DFT results

Crystal, Symmetry, Method, Result
Na4(O2)3, Cc, DFT-r2SCAN, mean Bader charge (Na) 0.89 e; mean Bader charge (O) -0.59 e
GaBF4, I-42m, DFT-r2SCAN, mean Bader charge (Ga) 0.95 e; mean Bader charge (B) 2.52 e; mean Bader charge (F) -0.87 e